Calculated properties

Task: estimate the r²SCAN+rVV10//rev-vdW-DF2 result for RuF5 adsorbed on Ru(0001) precovered with 4.9 C2H5 per nm² (1.02 nm² cell) (remark: the same calculation in rev-vdW-DF2 missed its lab check on clean surfaces; the layer rearranges into a higher form than its reference, and a lower one may exist; the layer has a lower arrangement that the search missed; the search may have missed a lower arrangement of the layer).
Answer: E$_{ad}$ (negative = bound) -4.88 eV and coverage-induced change in adsorption energy from the clean surface (positive if weaker) 0.04 eV